First-principles data

crystal & space group & theory & formation energy [eV/atom] \\
\hline
calcium zinc oxide (CaZnO2) & R-3m, no. 166 & r2SCAN meta-GGA & -2.3 \\